We ran HSE06 on r²SCAN geometries on an O atom (neighbours Zn at 1.94 Å (which has 4 O), Zn at 1.97 Å (4 O), In at 2.08 Å (5 O), Zn at 2.47 Å (5 O); 3.86 Å from the defect) at an O vacancy (charge +2; the missing O was bonded to 1 In and 3 Zn; nearest metals Zn at 1.9 Å, Zn at 2.1 Å, In at 2.5 Å, Zn at 2.6 Å and Zn at 3.1 Å) in a-InGaZnO (In:Ga:Zn = 2:1:3) (remark: such values missed their lab check; a learned potential made the glass) and found that its ¹⁷O C_Q is 4.61 MHz and its η_Q is 0.70.
When an O atom (neighbours Zn at 1.92 Å (which has 4 O), Zn at 2.00 Å (4 O), In at 2.09 Å (5 O), Zn at 2.50 Å (4 O); 3.13 Å from the defect) at interstitial H (charge -1; as H on metal; nearest metals Zn at 1.6 Å, Ga at 2.9 Å, In at 3.0 Å, Zn at 3.0 Å and In at 3.5 Å) in a-InGaZnO (In:Ga:Zn = 2:1:2) is calculated with r2SCAN (remark: such values missed their lab check; a learned potential made the glass; usually not the lowest form at this charge; the sign means little, as η is near 1), the ¹⁷O C_Q is -3.46 MHz and the η_Q is 0.91.
When an O atom (bonded to 2 Ga and 2 Zn at 1.86 to 2.21 Å) in amorphous gallium-zinc oxide (1:1 Ga:Zn) (quenched sample no. 3, free of defects) is calculated with r²SCAN with semicore states (remark: such values missed their lab check; a learned potential made the glass; the sign means little, as η is near 1), the ¹⁷O C_Q is -2.24 MHz.
When an O atom (bonded to 2 Ga and 1 Zn; 3.66 Å from the defect) at interstitial H (charge -1; as a hydroxyl; nearest metals Ga at 2.4 Å, Ga at 2.6 Å, Ga at 2.7 Å, Zn at 3.0 Å and Ga at 3.2 Å) in amorphous gallium-zinc oxide (5:1 Ga:Zn) is calculated with LAK on r²SCAN geometries (remark: such values missed their lab check; a learned potential made the glass; metals trap two of the electrons; the sign means little, as η is near 1), the ¹⁷O C_Q is -2.62 MHz.
When an O atom (bonded to 2 In and 2 Zn; 2.49 Å from the defect) at an O vacancy with one H 3.4 Å away (charge -1; as H on metal; the missing O was bonded to 3 In and 1 Zn; the metals nearest to the vacant site are Zn at 1.6 Å, In at 1.9 Å, In at 1.9 Å, In at 2.8 Å and In at 3.4 Å) in amorphous indium-zinc oxide (1:1 In:Zn) is calculated with r2SCAN (remark: such values missed their lab check; a learned potential made the glass; it may ionize in a larger cell; metals trap two of the electrons, and in HSE06 such forms are almost never as stable as charge +1), the ¹⁷O C_Q is 3.60 MHz and the η_Q is 0.35.
When an O atom (bonded to 1 Ga and 2 Zn; 3.34 Å from the defect) at an O vacancy (charge 0; the missing O was bonded to 1 Ga and 3 Zn; nearest metals Zn at 1.4 Å, Ga at 1.7 Å, Zn at 2.5 Å, Zn at 2.7 Å and Zn at 2.8 Å) in amorphous gallium-zinc oxide (1:2 Ga:Zn) is calculated with HSE06 on r²SCAN geometries (remark: such values missed their lab check; a learned potential made the glass), the ¹⁷O C_Q is 5.05 MHz.
We ran r²SCAN with semicore states on an O atom (bonded to 3 In and 1 Ga at 1.98 to 2.47 Å) in a-InGaZnO (In:Ga:Zn = 2:3:1) (quenched sample no. 3, free of defects) (remark: such values missed their lab check; a learned potential made the glass) and found that its ¹⁷O C_Q is 2.90 MHz.
When an O atom (bonded to 2 In and 1 Zn; to 3 In and 1 Zn without the defect; 3.88 Å from the defect) at interstitial H (charge -1; as a hydroxyl; nearest metals Zn at 2.4 Å, In at 2.6 Å, In at 2.7 Å, In at 3.0 Å and In at 3.3 Å) in a-InGaZnO (In:Ga:Zn = 4:1:1) is calculated with r2SCAN (remark: such values missed their lab check; a learned potential made the glass; metals trap two of the electrons, and in HSE06 such forms are almost never as stable as charge +1; includes a lasting rearrangement of the glass; the sign means little, as η is near 1), the ¹⁷O C_Q is 4.30 MHz and the η_Q is 0.97.